Simulation summary

r2SCAN+rVV10 gives wurtzite-structure ZnO containing 16.7 at.% lithium and 16.7 at.% aluminum relative to total cations (stress-free, one quasi-random Zn32Li8Al8O48 cell, uniform polarization reversal through the layered hexagonal structure) (remark: not checked against measurements) a ferroelectric switching energy barrier of 70.3 meV per formula unit, a total energy change on polarization reversal with the dopant configuration frozen of 3.7 meV per formula unit and a half the switched polarization along c of 86.9 μC/cm2.
PBEsol gives wurtzite AlN with Zn on 8.33% of the cation sites and Hf on 8.33% of the cation sites ((0001) film at 0% biaxial strain, one quasi-random Al40Zn4Hf4N48 cell, lowest unconstrained path found for polarization reversal in 48 formula units) (remark: not checked against measurements) a ferroelectric switching energy barrier of 80.8 meV per formula unit.
r2SCAN+rVV10 gives wurtzite ZnO with Na on 16.7% of the cation sites and Ga on 16.7% of the cation sites (stress-free, one quasi-random Zn32Na8Ga8O48 cell, lowest unconstrained path found for polarization reversal in 48 formula units) (remark: not checked against measurements) a ferroelectric switching energy barrier of 46.2 meV per formula unit.
HSE06 on r2SCAN+rVV10 geometries predicts that wurtzite-structure GaN containing 8.33 at.% strontium and 8.33 at.% silicon relative to total cations (stress-free, one quasi-random Ga40Sr4Si4N48 cell, lowest unconstrained path found for polarization reversal in 48 formula units) (remark: not checked against measurements) has a ferroelectric switching energy barrier of 84.1 meV per formula unit.
LDA gives polar orthorhombic (Pca21) HfO2 with Y on 12.5% of the cation sites and compensating vacancies on 3.12% of the O sites, with the dopants filling adjacent cation planes in turn, normal to the polar phase's c axis (stress-free, Hf28Y4O62 cell, lowest unconstrained path found for polarization reversal in 32 formula units) (remark: not checked against measurements; a more distorted form of the stress-free polar phase is lower) a ferroelectric switching energy barrier of 15.4 meV per formula unit.
HSE06 on r2SCAN+rVV10 geometries gives polar orthorhombic (Pca21) HfO₂ with Li on 6.25% of the cation sites and compensating vacancies on 4.69% of the O sites (stress-free, one quasi-random Hf30Li2O61 cell, lowest unconstrained path found for polarization reversal in 32 formula units) (remark: not checked against measurements) a ferroelectric switching energy barrier of 11.1 meV per formula unit.
LDA gives wurtzite-structure AlN containing 8.33 at.% boron and 8.33 at.% yttrium relative to total cations (stress-free, one quasi-random Al40B4Y4N48 cell, uniform polarization reversal through the layered hexagonal structure) (remark: not checked against measurements) a ferroelectric switching energy barrier of 239.4 meV per formula unit and a total energy change on polarization reversal with the dopant configuration frozen of -9.2 meV per formula unit.
PBEsol predicts that wurtzite-type ZnO with calcium substituted on 8.33% of the cation sites ((0001) film at +2% biaxial strain, one quasi-random Zn44Ca4O48 cell, lowest unconstrained path found for polarization reversal in 48 formula units) (remark: not checked against measurements) has a ferroelectric switching energy barrier of 42.6 meV per formula unit.
LDA predicts that wurtzite-structure AlN containing 8.33 at.% calcium and 8.33 at.% titanium relative to total cations ((0001) film at -2% biaxial strain, one quasi-random Al40Ca4Ti4N48 cell, uniform polarization reversal through the layered hexagonal structure) (remark: not checked against measurements) has a ferroelectric switching energy barrier of 486.5 meV per formula unit, a total energy change on polarization reversal with the dopant configuration frozen of 13.4 meV per formula unit and a half the switched polarization along c of 138.1 μC/cm2.
r2SCAN predicts that wurtzite-type GaN with neodymium substituted on 25% of the cation sites (stress-free, one quasi-random Ga36Nd12N48 cell, uniform polarization reversal through the layered hexagonal structure) (remark: not checked against measurements) has a ferroelectric switching energy barrier of 364.7 meV per formula unit, a total energy change on polarization reversal with the dopant configuration frozen of 12.6 meV per formula unit and a half the switched polarization along c of 113.1 μC/cm2.
r2SCAN predicts that wurtzite-type GaN with lutetium substituted on 33.3% of the cation sites ((0001) film at +2% biaxial strain, one quasi-random Ga32Lu16N48 cell, lowest unconstrained path found for polarization reversal in 48 formula units) (remark: not checked against measurements) has a ferroelectric switching energy barrier of 63.0 meV per formula unit.
LDA predicts that polar orthorhombic (Pca21) ZrO2 with Ba on 6.25% of the cation sites and compensating vacancies on 3.12% of the O sites ((001) film at +2% biaxial strain, one quasi-random Zr30Ba2O62 cell, uniform polarization reversal with oxygen crossing the cation planes, through Pbcm) (remark: not checked against measurements) has a ferroelectric switching energy barrier of 113.6 meV per formula unit, a total energy change on polarization reversal with the dopant configuration frozen of 0.1 meV per formula unit and a half the switched polarization along c of 62.2 μC/cm2.
PBEsol predicts that polar orthorhombic (Pca21) ZrO2 with Zn on 6.25% of the cation sites and Mo on 6.25% of the cation sites (stress-free, one quasi-random Zr28Zn2Mo2O64 cell, uniform polarization reversal through the tetragonal structure) (remark: not checked against measurements; probably an upper bound; the tetragonal structure is distorted) has a ferroelectric switching energy barrier of 19.1 meV per formula unit.
HSE06 on r2SCAN+rVV10 geometries gives wurtzite-structure GaN containing 16.7 at.% zinc and 16.7 at.% silicon relative to total cations ((0001) film at 0% biaxial strain, one quasi-random Ga32Zn8Si8N48 cell, uniform polarization reversal through the layered hexagonal structure) (remark: not checked against measurements) a ferroelectric switching energy barrier of 569.1 meV per formula unit.
HSE06 on r2SCAN+rVV10 geometries gives polar orthorhombic (Pca21) ZrO2 with Zn on 3.12% of the cation sites and compensating vacancies on 1.56% of the O sites ((111) film at 0% biaxial strain, one quasi-random Zr31ZnO63 cell, uniform polarization reversal with oxygen crossing the cation planes, through Pbcm) (remark: not checked against measurements) a ferroelectric switching energy barrier of 156.0 meV per formula unit.
HSE06 on r2SCAN+rVV10 geometries gives wurtzite-structure AlN containing 16.7 at.% calcium and 16.7 at.% titanium relative to total cations ((0001) film at +1% biaxial strain, one quasi-random Al32Ca8Ti8N48 cell, lowest unconstrained path found for polarization reversal in 48 formula units) (remark: not checked against measurements) a ferroelectric switching energy barrier of 44.8 meV per formula unit.